Computed values

At the HSE06 level, AuAgIn3Sn (space group Pmm2) (at a pressure of 4.5 GPa) shows a theoretical band gap of 0.00 eV.